DFT results

| formula | case | theory | remark | shortest axis of the pseudocubic unit cell [angstrom] | intermediate edge length of the pseudocubic cell [angstrom] | longest edge of the pseudocubic cell [angstrom] |
|---|---|---|---|---|---|---|
| Ca/Ta co-doped tetragonal HfO$_2$ (P42/nmc) with 6.25% Ca and 12.5% Ta on the cation sites | cell and ions relaxed to zero stress, single Hf$_{26}$Ta$_4$Ca$_2$O$_{64}$ SQS cell | r2SCAN meta-GGA | not checked against measurements; the tetragonal cell is distorted, and is tetragonal only on average | 5.067 | 5.091 | 5.300 |
| o-Hf$_{0.5}$Zr$_{0.5}$O$_2$ (Pca2₁, polar) | coherent with the (101) plane of the polar phase at +1% biaxial strain, in its own most stable orientation, one SQS supercell (Hf$_{16}$Zr$_{16}$O$_{64}$) | r2SCAN+rVV10 | not checked against measurements | 5.053 | 5.090 | 5.272 |
| antipolar orthorhombic (Pbca) Hf0.5Zr0.5O2 with Lu on 6.25% of the cation sites and compensating vacancies on 1.56% of the O sites | clamped to the polar phase's (111) plane at 0% biaxial strain, in its own lowest orientation, one quasi-random Hf15Zr15Lu2O63 cell | r2SCAN meta-GGA | not checked against measurements | 5.042 | 5.108 | 5.257 |
| polar orthorhombic (Pca21) HfO$_2$ with N on 3.12% of the anion sites and compensating vacancies on 1.56% of the O sites | lattice-matched to the (111) plane of the polar phase at +2% biaxial strain, in its own lowest-energy orientation, Hf$_{32}$O$_{61}$N$_2$ supercell | DFT (PBEsol) | not checked against measurements | 5.061 | 5.086 | 5.281 |
| non-polar orthorhombic (Pbcn) HfO2 with La on 6.25% of the cation sites and V on 6.25% of the cation sites | stress-free, one quasi-random Hf28La2V2O64 cell | r2SCAN+rVV10 | not checked against measurements | 4.952 | 5.181 | 5.671 |
| Pca2₁ HfO$_2$ with Al on 6.25% and Nb on 6.25% of the cation sites | coherent with the (001) plane of the polar phase at -2% biaxial strain, in its own most stable orientation, one SQS supercell (Hf$_{28}$Al$_2$Nb$_2$O$_{64}$) | r2SCAN meta-GGA | not checked against measurements | 4.891 | 5.152 | 5.270 |
| antipolar orthorhombic (Pbca) ZrO2 with Zn on 6.25% of the cation sites and W on 6.25% of the cation sites | stress-free, one quasi-random Zr28Zn2W2O64 cell | DFT-LDA | not checked against measurements | 4.965 | 5.018 | 5.187 |
| m-Hf$_{0.5}$Zr$_{0.5}$O$_2$ (space group P21/c) with substitutional La at 12.5% and Ti at 6.25% of cation sites plus charge-compensating vacancies at 3.12% of O sites | cell and ions relaxed to zero stress, single Hf$_{13}$Zr$_{13}$La$_4$Ti$_2$O$_{62}$ SQS cell | HSE06 hybrid DFT | not checked against measurements | 5.184 | 5.207 | 5.360 |
| Sr/Ta co-doped orthorhombic Pbcn HfO$_2$ with 6.25% Sr and 12.5% Ta on the cation sites | cell and ions relaxed to zero stress, single Hf$_{26}$Ta$_4$Sr$_2$O$_{64}$ SQS cell | r2SCAN meta-GGA | not checked against measurements | 4.921 | 5.238 | 5.729 |
| Be-doped polar orthorhombic ZrO$_2$ (Pca2₁) with Be on 3.12% of cation sites and charge-compensating vacancies on 1.56% of O sites | coherent with the (001) plane of the polar phase at 0% biaxial strain, in its own most stable orientation, one SQS supercell (Zr$_{31}$BeO$_{63}$) | DFT (PBEsol) | not checked against measurements | 5.068 | 5.069 | 5.253 |
| Y-doped polar orthorhombic HfO$_2$ (Pca2₁) with Y on 12.5% of cation sites and charge-compensating vacancies on 3.12% of O sites | coherent with the (001) plane of the polar phase at +2% biaxial strain, in its own most stable orientation, one SQS supercell (Hf$_{28}$Y$_4$O$_{62}$) | r2SCAN+rVV10 | not checked against measurements | 5.002 | 5.158 | 5.349 |
| polar Pca2₁ phase of ZrO$_2$ with 12.5 cat.% Ti | coherent with the (001) plane of the polar phase at -2% biaxial strain, in its own most stable orientation, one SQS supercell (Zr$_{28}$Ti$_4$O$_{64}$) | r2SCAN meta-GGA | not checked against measurements | 4.929 | 5.189 | 5.315 |
| antipolar Pbca Hf$_{0.5}$Zr$_{0.5}$O$_2$ co-doped with 12.5% Ta on the cation sublattice and 6.25% N on the anion sublattice | cell and ions relaxed to zero stress, single Hf$_{14}$Zr$_{14}$Ta$_4$O$_{60}$N$_4$ SQS cell | DFT (PBEsol) | not checked against measurements | 4.988 | 5.052 | 5.217 |
| antipolar orthorhombic (Pbca) ZrO2 with Lu on 6.25% of the cation sites and compensating vacancies on 1.56% of the O sites | clamped to the polar phase's (111) plane at 0% biaxial strain, in its own lowest orientation, one quasi-random Zr30Lu2O63 cell | DFT-LDA | not checked against measurements | 5.002 | 5.059 | 5.212 |